DFT results

At the PBEsol level, InGaGe2O7 (Imma) shows a CBM effective mass of 0.19 m₀.

At the HSE06 level, MoVRuC (P-3m1) (remark: doubtful: it includes the strain energy of another functional's geometry) shows an E_form of -0.23 eV per atom.

According to r2SCAN, ordered HgS0.5Se0.25Te0.25 (Amm2) (cell parameters taken from Cd4S2SeTe) has a mean nearest-neighbor separation of 2.606 Å and a Hg-site bond length averaged over the 4 nearest neighbours of 2.649 Å.

According to r2SCAN, Sc2InAlN4 (R3m) has a volume of 10.9 Å^3/atom.

According to r2SCAN, Al7GaP3As4Sb (Pm) has a volume of 22.7 Å^3/atom.

At the PBEsol level, Be2SnPbSb4 (I-4) shows a D(E) averaged from about 0.4 eV below to about 0.4 eV above EF of 0.137 states/eV per atom, a G_VRH of 26.67 GPa, a Young's modulus (Voigt–Reuss–Hill average) of 67.79 GPa, a frequency of the highest optical mode at Γ in the computed cell of 495.9 cm⁻¹, an energy of mixing ΔE_mix (reference states: BeSnSb2 and BePbSb2, both in space group I-42d) of 0.822 meV atom⁻¹ and a Poisson's ratio (Hill) of 0.271.

According to PBEsol, ordered Mg0.125Cd0.25Zn0.625Te (P3m1) has a G_VRH of 17.99 GPa, a Young's modulus (Voigt–Reuss–Hill average) of 47.62 GPa, a single-crystal elastic constant C11 of 69.75 GPa, a single-crystal elastic constant C12 of 33.84 GPa and a single-crystal elastic constant C13 of 27.62 GPa.

According to PBEsol, Zr2MnFeRu4 (I4/mmm) (remark: without LO-TO splitting) has a top zone-centre optical mode of 274 cm⁻¹.

According to PBEsol, InAl2PAs2 (Imm2) has an a of 4.064 Å, a unit-cell parameter b of 12.13 Å, a c of 5.737 Å, a ρ of 4.104 g/cm3, a mean nearest-neighbor separation of 2.423 Å and a shortest bond length from In to its first coordination sphere of 2.540 Å.

At the AM05 level, Pd4PtAg4 (I4/mmm) (uniaxial strain ε = +2% along [001]) shows a volume of 15.5 Å^3/atom.

According to MACE-MPA-0 (machine-learned potential), Sr2TiPtO6 (I4/m) has an E_form of -2.48 eV per atom.

According to RS-DDH, Ca2RuH6 (Fm-3m) has a calculated energy band gap of 4.53 eV.